Computed values

Y-Mg-Ni compound YMg4Ni (Pmma, #51) / r2SCAN / colour CIELAB (L*) 86 / colour CIELAB (a*) -2 / colour CIELAB (b*) 3 / colour CIELAB (C*) 4
Hf-Ti-Nb-Pd compound HfTiNbPd (P4mm, #99) / r2SCAN / colour CIELAB (L*) 82 / colour CIELAB (a*) -1 / colour CIELAB (b*) 9 / colour CIELAB (C*) 9
Ni-Cu-Zn compound Ni4CuZn3 (R-3m, #166) / r2SCAN / colour CIELAB (L*) 81 / colour CIELAB (a*) -1 / colour CIELAB (b*) 14 / colour CIELAB (C*) 14
GeBSe4 (I41/a, #88) / r2SCAN+rVV10 / colour CIELAB (L*) 50 / colour CIELAB (a*) -1 / colour CIELAB (b*) -6 / colour CIELAB (C*) 6